## Sr3La4O9 in Cc
derived from a search for surface states (r2SCAN) results
remark: a learned potential puts a cut that couldn't be used 0.19 J/m² lower
share of the crystal's semilocal gap that the face keeps: 54 %